Calculated properties

## Si3Ge (P-4m2) doped with indium to 1.9×10²⁰ cm⁻³ (1.56% of the germanium sites), ordered alloy, periodic array of neutral dopants, at the undoped r2SCAN lattice, no spin-orbit coupling
TASK on r2SCAN geometries results
remark: not checked against measurements; the Fermi level is uncertain
distance of EF below the VB edge: 0.119 eV
conduction band minimum relative to the Fermi level: 0.812 eV

## CCCCHO adsorbed on Ru(10-11)
RPBE//rev-vdW-DF2 results
remark: the same calculation in rev-vdW-DF2 missed its lab check
formation energy (gas-phase references: CH4, H2O, H2): 5.96 eV

## reaction [Zn(H2O)6]²⁺ + C2H3N3 ⇌ [Zn(C2H3N3)(H2O)5]²⁺ + H2O in aqueous solution, ligand, in any protonation state: 1,2,4-triazole
ωB97M-V/SMD//B3LYP-D4 with 12 explicit outer waters results
remark: this method missed its lab check; the method's mean absolute error on like measurements is 1.8 log units
log K for binding at 25 °C: 3.9
standard free energy of reaction (ΔG°_r, 25 °C): -22.3 kJ/mol

## clean (100) surface of TiN, reaction HfCp2Me2 → Hf(C5H5)Me2* + C5H5* (HfCp2Me2 = bis(cyclopentadienyl)dimethylhafnium), 1.16 nm² cell
rev-vdW-DF2//r2SCAN+rVV10 results
remark: not checked against measurements
ΔE_rxn (separated reactants → adsorbed products): -0.72 eV

## In-Ga-Zn oxide (amorphous, 4:2:3 metal atomic ratio), In atom (bonded to 6 O; 3.83 Å from the defect) at interstitial H (charge -1; as H on metal; nearest metals In at 1.9 Å, In at 1.9 Å, Ga at 2.8 Å, Ga at 2.9 Å and In at 3.2 Å)
HSE06 on r2SCAN geometries results
remark: such values missed their lab check, which had only other elements; a learned potential made the glass; usually not the lowest form at this charge
¹¹⁵In quadrupole coupling C_Q (eQV_zz/h): -106 MHz

## 5-layer stack of MoS2 in AbA BcB CaC AbA BaB stacking, sites lettered from the bottom, anions in capitals
r2SCAN+rVV10 results
remark: not checked against measurements
average electrostatic potential at the atoms of layer 2 relative to those of layer 1 (layers numbered from the bottom): -47.0 mV
sheet density of electrons donated by layer 1 to layer 2 above: 1.69 ×10¹² cm⁻²
average electrostatic potential at the atoms of layer 3 relative to those of layer 2 (layers numbered from the bottom): -56.3 mV
sheet density of electrons donated by layer 2 to layer 3 above: 1.77 ×10¹² cm⁻²
average electrostatic potential at the atoms of layer 4 relative to those of layer 3 (layers numbered from the bottom): -57.0 mV
sheet density of electrons donated by layer 3 to layer 4 above: 1.78 ×10¹² cm⁻²

## MoO2Br2 adsorbed on the Mo(110) surface precovered with 10.7 × 10^14 Si atoms/cm², 1.12 nm² cell
RPBE//rev-vdW-DF2 results
remark: the same calculation in rev-vdW-DF2 missed its lab check on clean surfaces; an adsorbed state may be short-lived
chemisorption or physisorption energy (negative if bound): -0.58 eV

## CH2OH* → CHOH* + H* on the Mo/N-terminated β-Mo2N(001) surface
rev-vdW-DF2 results
remark: this method missed its lab check; the program warned about an electronic state
ETS − EIS, with the adsorbed reactant as initial state: 0.70 eV

## reaction CH3C* + O* → CH2C* + OH* on the Ni(111) surface
harmonic transition-state theory on r2SCAN+rVV10//rev-vdW-DF2 results
remark: the same calculation in rev-vdW-DF2 missed its lab check on barriers
log10 of the forward rate coefficient in s⁻¹ per surface site at 200 °C, for unit coverages of the reactants: 1.2
log10 of the forward rate coefficient in s⁻¹ per surface site at 300 °C, for unit coverages of the reactants: 3.2
log10 of the forward rate coefficient in s⁻¹ per surface site at 400 °C, for unit coverages of the reactants: 4.6
log10 kb (s⁻¹ per site, unit coverages) at 300 °C: 4.8

## Pca2_1 HfO2 (010) slab in vacuum (6 cation layers), polar axis c, with 1 H2O taken up on each face per 26 Å² cell
r2SCAN on r2SCAN+rVV10 geometries results
remark: the same calculation in r2SCAN+rVV10 missed its lab check
surface formation energy (mean of both faces, relative to the crystal and free H2O at 0 K): 0.87 J m-2
ΔE_ads per H2O vs. the bare slab (exothermic if negative): -1.994 eV

## β-silicon nitride, vacant nitrogen site, on the N site with 3 Si neighbours at a mean 1.73 Å, net spin 1 μB at charge +2 and 0 μB at charge +1
DFT-r2SCAN results
remark: one charge is never the lowest (negative U); one charge would lose its carrier to a band; from an extrapolated curve; such barriers missed their lab check, and real ones can be far lower
non-radiative hole-capture barrier by Marcus theory, starting from charge state +1: 0.63 eV

## Si(100)-(2×1), with one OH and one H on each dimer, and every OH on the same side of the row, O atom (in a molecule with no bond to the surface; bonded to C; accepting an H bond from O) of intact adsorbed HCOOH, coverage 0.85 per nm²
r2SCAN ΔSCF on r2SCAN+rVV10 geometries results
remark: at best metastable, as a reacted form is lower; less sure, as electrons probably drifted into a level that the hole pulls down
oxygen 1s ionisation energy referred to the adsorbate-free surface's vacuum level after calibration against a single measured line: 536.93 eV

## gas-phase reaction Sb(SiMe3)3 + HF → Sb(SiMe3)2F + SiHMe3
transition-state theory on ωB97M-V//PBE0-D3(BJ) results
remark: not checked against measurements; the barrier from the reactants' complex may be much higher
decadic logarithm of the rate per molecule (s⁻¹) at T = 200 °C with 100 Pa of the co-reactant: -17.6
decadic logarithm of the rate per molecule (s⁻¹) at T = 300 °C with 100 Pa of the co-reactant: -13.9
decadic logarithm of the rate per molecule (s⁻¹) at T = 400 °C with 100 Pa of the co-reactant: -11.3

## tantalum-doped, titanium-deficient rutile TiO2 (4 Ta_Ti and 1 Ti vacancy per 12-formula-unit supercell), lowest arrangement found, stress-free, space group Pm, the ideal rutile cell's axes a ≤ b
PBEsol on r2SCAN+rVV10 geometries results
remark: not checked against measurements; the rutile cell can't hold a distortion that may lower it
site-averaged aa component of the Ti Born effective charge tensor: 5.76 e
mean Born charge of titanium in the b direction: 5.76 e
average Born effective charge of Ti along the c axis: 7.03 e
site-averaged aa component of the Ta Born effective charge tensor: 8.00 e
mean Born charge of tantalum in the b direction: 8.00 e
average Born effective charge of Ta along the c axis: 6.96 e

## the reaction Al(N(CH3)2)2* + TiF4* → Al(N(CH3)2)2F* + TiF3* on Al-terminated γ-TiAl(110)
harmonic transition-state theory on optB88-vdW//rev-vdW-DF2 results
remark: the same calculation in rev-vdW-DF2 missed its lab check on barriers
log10 of the forward rate coefficient in s⁻¹ per surface site at 200 °C, for unit coverages of the reactants: 8.3
log10 of the forward rate coefficient in s⁻¹ per surface site at 300 °C, for unit coverages of the reactants: 9.1
log10 of the forward rate coefficient in s⁻¹ per surface site at 400 °C, for unit coverages of the reactants: 9.7
log10 kb (s⁻¹ per site, unit coverages) at 300 °C: 12.3

## Cl⁻ attack on a Ga(OH)2(H2O)-OGa(OH)2(H2O) cluster representing Ga2O3 with Ga–O bond rupture in aqueous medium, 3 further explicit waters, etchant at 1 mol/L, a path on which the metal first binds the new group
PBE0-D3(BJ)/SMD//B3LYP-D4 results
remark: this method missed its lab check; includes the metal's uptake of water; the metal may hold too few waters; forms with a further bridge, which can be much lower, were left out
ΔG of the reactant complex vs. separated reactants (25 °C): -13.8 kJ/mol
first transition-state free energy with respect to infinitely separated reactants (gallium–chlorine bond formation and hydrogen transfer, 25 °C): -0.4 kJ/mol
Gibbs energy with respect to the infinitely separated reactants of the intermediate with the bond intact and a new group other than water coordinated to the metal at 25 °C: -16.9 kJ/mol
ΔG_TS2 relative to the free reactants (Ga-O breaking, T = 25 °C): 11.3 kJ/mol
ΔG of the product complex vs. separated reactants (25 °C): -3.8 kJ/mol

## solution-phase equilibrium CH2N5⁻ + [Ru(H2O)6]²⁺ ⇌ [Ru(CH2N5)(H2O)5]⁺ + H2O (solvent: water), ligand, in any protonation state: 5-aminotetrazolate
PBE0-D3(BJ)/SMD//B3LYP-D4 with no outer waters results
remark: the same calculation in ωB97M-V/SMD missed its lab check; the method's mean absolute error on like measurements is 8.8 log units
log K for binding at 25 °C: 16.0

## defect complex of an oxygen vacancy and an added hydrogen atom near the a-Al2O3/a-InGaZnO4 heterointerface, 1.4 Å into the amorphous Al2O3 from interface 2
DFT-r2SCAN results
remark: one site in one model; a nearby site is lower; a lower state of another sort isn't counted; a lower structure may be missing; the passivant doesn't stay bonded at the defect; includes a wider rearrangement of the stack; its depth differs with its charge; not checked against measurements
defect passivation energy, H2 molecule reference, mid-gap Fermi level of amorphous InGaZnO4 (negative = energy released): -1.12 eV

## Sn3AuNa2 (No. 194), r2SCAN structure
HSE06 + Boltzmann transport with a constant mean free path results
remark: not checked against measurements
three-axis-averaged transverse orbital Δρ/ρ(0) at Bℓ = 100 T nm (ℓ the mean free path): 7.6 %
three-axis-averaged transverse orbital Δρ/ρ(0) at Bℓ = 1000 T nm (ℓ the mean free path): 160 %
orbital contribution to the longitudinal magnetoresistance at Bλ = 100 T nm, averaged over x, y and z: 3.9 %
orbital contribution to the longitudinal magnetoresistance at Bλ = 1000 T nm, averaged over x, y and z: 45 %

## coherent epitaxial Ir film on Ag(110)
RPBE results
remark: the same calculation in r2SCAN+rVV10 missed its lab check on wetting; two layers have merged into one denser, buckled layer; a layer relaxed to another structure in this method
layer-resolved formation energy per atom, ML 3, relative to unstrained bulk metal: 0.51 eV

## rhombohedral yttrium oxyfluoride, boron dopant on a fluorine site, with the pure elements as reservoirs
r2SCAN with HSE06 band edges results
remark: an unsure finite-size correction; not checked against measurements
formation energy with the Fermi level at midgap: 6.97 eV
ground-state defect charge for EF − EV = Eg/2: 4 e

## otherwise H-covered Si(001)-2×1, reaction SiH2CH3* + H* → SiH2* + CH4(g) (elimination from an adsorbed fragment; the group's CH3 leaves with the other site's H) at neighbouring atoms of two dimers in one row (Ge-SiH2CH3 and Ge-H), 2.36 nm² cell
r2SCAN+rVV10 results
remark: not checked against measurements
activation energy Ea: 2.53 eV

## zirconium trialuminide(103) surface (No. 139), outer planes as cut: Al/Al/Zr/Al at depths of 0.0/0.4/0.8/1.2 Å, axes: 4.0 × 4.0 × 17.3 Å
r2SCAN+rVV10//rev-vdW-DF2 results
remark: not checked against measurements
surface formation energy (at mid-range chemical potentials): 2.36 J m-2

## Al3YN4 (No. 8), copper dopant on an aluminum site, an ordered alloy, on the 2a site with 4 N neighbours at a mean 1.96 Å
r2SCAN with HSE06 band edges results
remark: this method missed its lab check on levels
E_ZPL (hole capture, initial charge -2): 2.29 eV
Franck–Condon relaxation energy on hole trapping by the -2 charge state: 0.73 eV
mean phonon energy of the q → q + 1 hole-capture transition with q = -2: 47 meV
lower limit of the Huang-Rhys parameter for hole capture at q = -2: 15.6
classical activation barrier to radiationless hole capture at a centre of charge -2: 0.83 eV
PL band width W(300 K) for hole capture by the -2 state: 0.51 eV

## In-Ga-Zn oxide (amorphous, 5:1:3 metal atomic ratio), O atom (neighbours Ga at 1.83 Å (which has 4 O), Zn at 1.96 Å (4 O), In at 2.19 Å (6 O), In at 2.40 Å (6 O)), defect-free, quenched sample 1, 1 eV broadening, energy scale calibrated to ZnO's measured peak
r2SCAN with a full core hole results
remark: not checked against measurements; a learned potential made the glass
O K-edge absorption intensity at the top of peak 1 of 3 (as a cross section): 1.13 Mb
peak absorption cross section at the oxygen K edge (2nd peak out of 3): 0.88 Mb
σ_abs at the 3rd of 3 O K-edge peaks: 0.67 Mb

## polar orthorhombic HfO2 whose cation sites are 6.25% Gd and 3.12% Ce, with 1.56% of the O sites vacant to compensate, stress-free, one quasi-random Hf29Gd2CeO63 cell, uniform polarization reversal with oxygen crossing the cation planes, through Pbcm
DFT-r2SCAN results
remark: the same calculation in r2SCAN+rVV10 missed its lab check; real films switch at far lower fields
intrinsic switching field from the maximum slope of the energy path, forward: 17.7 MV/cm
intrinsic coercive field from max. dE/dP along the path, backward switching: 20.9 MV/cm

## gaseous Mg(SMe)2, name: bis(methanethiolato)magnesium
ωB97X-D3(BJ) results
Mg–S distance (center to ligand): 2.272 Å
θ_S-Mg-S: 179 °

## short-circuited NiSi2(111)/ZnO(0001)/NiSi2(111) capacitor with a wurtzite film and Si-terminated electrodes, 8 cation planes thick, fluorite-type NiSi2 strained to fit the film, abrupt single-domain model
r2SCAN+rVV10 results
remark: not checked against measurements
strain normal to the interface at the film's mid-thickness, taking bulk with the same in-plane lattice as zero: 0.2 %
mean cation–anion relative polar displacement along the plane normal in the bulk: 0.63 Å

## the reaction SiCl3CH3* → SiCl2CH3* + Cl* on Cu(111)
RPBE//rev-vdW-DF2 results
remark: the reactant is unbound in this method, so this means little
ETS − EIS, with the adsorbed reactant as initial state: 1.38 eV

## a (111) superlattice of perovskite SrTiO3 and LaAlO3, 1 and 1 cation planes in turn, stress-free
HSE06 on r2SCAN+rVV10 geometries results
remark: not checked against measurements
energy of formation from the perovskites, 0.5 SrTiO3 + 0.5 LaAlO3: 51.2 meV per formula unit

## CoSi (P213), interstitial O, most stable site, O next to 2 Si and 2 Co, O taken from O2 gas
RPBE on rescaled r2SCAN geometries results
remark: not checked against measurements
dissolution energy neglecting zero-point vibrations: 1.50 eV
ΔE_sol (with r2SCAN ZPE correction): 1.57 eV

## amorphous SiO2 with 4.1 OH/nm², (benzene)(1,3-cyclohexadiene)ruthenium adsorbed on a full inhibitor layer of (dimethylamino)trimethylsilane (bound by SiMe3(NMe2) + H* → SiC3H9* + C2H7N; 2.8 per nm²), 1.45 nm² cell
transition-state theory on ωB97M-V//r2SCAN+rVV10 results
remark: not checked against measurements; one patch of a glass that a learned potential made; the slab has a lower form; with estimated vibrations
Arrhenius activation energy for molecular desorption (250 °C): 0.66 eV
log10 of the first-order rate constant for molecular desorption in s⁻¹ at 150 °C: 10.1
log10 of the first-order rate constant for molecular desorption in s⁻¹ at 250 °C: 11.6
log10 of the first-order rate constant for molecular desorption in s⁻¹ at 350 °C: 12.6